Simulation summary

crystal & symmetry & theory & result \\
\hline
C6H12CuN6O10 & P-1, no. 2 & r²SCAN+U+rVV10 & site moments (Cu) 0.74 μB \\
CuCr4S8 & F-43m & r²SCAN & site moments (Cu) -0.23 μB; site moments (Cr) 2.52 μB \\
vacancy-ordered double perovskite Cl6Cs2Nb & - & r²SCAN+rVV10 & site moments (Nb) 0.64 μB \\
La2RuSr & P-3m1, no. 164 & r²SCAN & site moments (Ru) 0.03 μB \\
Fe4PdPt & F-43m, no. 216 & r²SCAN & site moments (Fe) 2.91 μB; site moments (Pd) 0.33 μB; site moments (Pt) 0.40 μB \\
CsNiNp2S4 & Cmcm, no. 63 & r²SCAN & site moments (Ni) -0.69 μB; site moments (Np) 3.53 μB \\
BaCrF6Na & P312, no. 149 & r²SCAN+U & site moments (Cr) 2.42 μB \\
FeVF6 & R-3 & r²SCAN+U & site moments (Fe) 4.08 μB; site moments (V) -1.48 μB; site moments (F) 0.07 μB \\
ZrTi4Mn5 & P4/mmm & r²SCAN & site moments (Zr) -0.66 μB \\
Co4MnSi2V & R-3m, no. 166 & r²SCAN & site moments (V) 0.36 μB; site moments (Mn) 3.27 μB \\
O6PtRa2Sc & Fm-3m, no. 225 & r²SCAN & site moments (Pt) 0.30 μB; site moments (O) 0.10 μB \\
Au6Ba12Sr & Im-3, no. 204 & r²SCAN & site moments (Sr) 0.06 μB \\
Cl8CsCu2Tc & C2/m, no. 12 & r²SCAN+rVV10 & site moments (Cu) 0.39 μB; site moments (Tc) 1.94 μB \\
Al3NiY10 & P6_3/mmc, no. 194 & r²SCAN & site moments (Ni) -0.03 μB; site moments (Al) 0.03 μB \\
Cs2KCmF6 & P-1 & r²SCAN & site moments (Cm) 6.35 μB \\
C10H11Br3N4NiO & P-1, no. 2 & r²SCAN+rVV10 & site moments (Ni) 1.58 μB \\
Na2UTiSe4 & P2/m & r²SCAN & site moments (U) 2.29 μB; site moments (Ti) 1.26 μB \\
Ba2GaMg4Zn3 & P-4m2, no. 115 & r²SCAN & site moments (Ba) 0.04 μB \\
Al4CoRh5 & P4/mmm, no. 123 & r²SCAN & site moments (Co) 2.28 μB \\
Ce3AgGeS7 & P63 & r²SCAN & site moments (Ce) 0.99 μB \\
Bi2MoNpO8 & C2/m, no. 12 & r²SCAN+U & site moments (Np) 1.13 μB; site moments (Mo) 1.09 μB \\
IrPd4Pt4 & I4/mmm, no. 139 & r²SCAN & site moments (Ir) 0.87 μB; site moments (Pd) 0.42 μB; site moments (Pt) 0.39 μB \\
CuF6Zr & I4/mmm, no. 139 & r²SCAN & site moments (Cu) 0.82 μB \\
AgRb4S8U3 & R-3m, no. 166 & r²SCAN+rVV10 & site moments (U) 2.16 μB \\